Computed values

According to DFT (PBE), Sn3Si5 (space group R3m) has a mean atomic volume of 26 Å³ per atom.